Calculated properties

BaOSc2 in P-4m2 | r2SCAN meta-GGA | largest site-resolved magnetic moment 0.05 μ_B | magnetisation μ0M 0.00 T | absolute spin polarisation at the Fermi level 0.00 % | energy by which FM order is favored over the best competing order -115 meV per magnetic atom
Co20CsGe6 in P-3m1 | r2SCAN meta-GGA | largest site-resolved magnetic moment 1.91 μ_B | magnetisation μ0M 1.10 T | absolute spin polarisation at the Fermi level 44 % | energy by which FM order is favored over the best competing order 47 meV per magnetic atom
Ag2FeSe4Sn in Pmn2_1 | r2SCAN+rVV10 | largest site-resolved magnetic moment 3.31 μ_B | magnetisation μ0M 0.00 T | energy by which FM order is favored over the best competing order -12 meV per magnetic atom
Cl48GdLaPb7Th7 in P1 | r2SCAN+rVV10 (remark: the magnetic order is undecided) | largest site-resolved magnetic moment 6.94 μ_B | magnetisation μ0M 0.05 T | energy by which FM order is favored over the best competing order 0.0 meV per magnetic atom
LiNiVO4 in P4122 | r2SCAN+U (remark: the magnetic order is undecided) | largest site-resolved magnetic moment 1.67 μ_B | magnetisation μ0M 0.34 T | energy by which FM order is favored over the best competing order 0.0 meV per magnetic atom
NiPt5 in Cmmm | r2SCAN meta-GGA | largest site-resolved magnetic moment 1.23 μ_B | magnetisation μ0M 0.29 T | absolute spin polarisation at the Fermi level 14 % | energy by which FM order is favored over the best competing order 6 meV per magnetic atom
Ti6Ta2Co17Al6Si in Fm-3m | r2SCAN meta-GGA | largest site-resolved magnetic moment 1.89 μ_B | magnetisation μ0M 0.39 T | absolute spin polarisation at the Fermi level 74 % | energy by which FM order is favored over the best competing order 9 meV per magnetic atom
Mo2O4Zn in C2/c | r2SCAN+U | largest site-resolved magnetic moment 1.65 μ_B | magnetisation μ0M 0.00 T | energy by which FM order is favored over the best competing order -182.3 meV per magnetic atom
NiPd2Pt2 in I4/mmm | r2SCAN meta-GGA | largest site-resolved magnetic moment 1.11 μ_B | magnetisation μ0M 0.37 T | absolute spin polarisation at the Fermi level 45 % | energy by which FM order is favored over the best competing order 11 meV per magnetic atom
Cu3GaSc6 in P4/nmm | r2SCAN meta-GGA (remark: the magnetic order is undecided) | largest site-resolved magnetic moment 0.64 μ_B | magnetisation μ0M 0.09 T | absolute spin polarisation at the Fermi level 8 % | energy by which FM order is favored over the best competing order -4 meV per magnetic atom
Co6Pt2Si in Cmcm | r2SCAN meta-GGA | largest site-resolved magnetic moment 1.98 μ_B | magnetisation μ0M 1.23 T | absolute spin polarisation at the Fermi level 53 %
CuGaLaO5Sr in Cm | r2SCAN meta-GGA | largest site-resolved magnetic moment 0.50 μ_B | magnetisation μ0M 0.00 T | energy by which FM order is favored over the best competing order -85 meV per magnetic atom
Bi2Gd16O27 in C2/m | r2SCAN meta-GGA (remark: the magnetic order is undecided) | largest site-resolved magnetic moment 6.86 μ_B | magnetisation μ0M 0.25 T | energy by which FM order is favored over the best competing order -4 meV per magnetic atom
SmTc2Si2 in I4/mmm | r2SCAN meta-GGA (remark: 4f moments left out; the magnetic order is undecided) | largest site-resolved magnetic moment 0.43 μ_B | magnetisation μ0M 0.14 T | absolute spin polarisation at the Fermi level 2 % | energy by which FM order is favored over the best competing order 2 meV per magnetic atom
BCa3O32V12 in P1 | HSE06 hybrid DFT (remark: the magnetic order is undecided) | largest site-resolved magnetic moment 1.46 μ_B | magnetisation μ0M 0.09 T | energy by which FM order is favored over the best competing order 0.3 meV per magnetic atom
GeNiO6Te in P-31c | r2SCAN+U | largest site-resolved magnetic moment 1.76 μ_B | magnetisation μ0M 0.00 T | energy by which FM order is favored over the best competing order -6 meV per magnetic atom